Computed values

HfN [#225], suspended (110)-oriented film, 1.75 nm in thickness,, number of atomic layers N = 11 by PBEsol on rescaled r²SCAN geometries (remark: this method missed its lab check on elements' work functions) -> Φ 3.79 eV
Si(110) with a single fluorine atom chemisorbed on each first-layer silicon atom, etch step (*Si)SiF3 + H2O(g) → *SiH + SiF3(OH)(g) (H2O breaking the last Si-Si back bond; once the site has reacted with 2 F2), cell area 1.25 nm² by HSE06-D3(BJ)//r²SCAN+rVV10 with a CCSD(T) cluster correction (remark: not checked against measurements; may include the relief of strain in an etched pit) -> energy of the separated products relative to the separated reactants -2.35 eV, energy of reaction from infinitely separated reactants to surface-bound products prior to desorption -2.72 eV, E_des of the gaseous product 0.38 eV
reaction Al(CH3CH(CH2)CH3)(iPr-amd)* → Al(iPr-amd)* + CH3CH(CH2)CH3* on Al-terminated NiAl(100), iPr-amd: N,N'-diisopropylacetamidinate by RPBE//rev-vdW-DF2 -> ETS − EIS, with the adsorbed reactant as initial state 1.50 eV
InN (P63mc) with Se on 1.39% of the N sites (4.5×10²⁰ cm⁻³), periodic array of neutral dopants, at the undoped r2SCAN lattice, no spin-orbit coupling by LAK on r²SCAN geometries (remark: not checked against measurements) -> relative band velocity at EF (doped/undoped, with the dopant-array band-folding correction) 1, retained spectral weight (unfolded band, Fermi surface) 99 %, projection of the band onto Se atoms at the Fermi surface 0.5 %, percentage contribution of the replaced atom to the undoped band at the Fermi level 0.8 %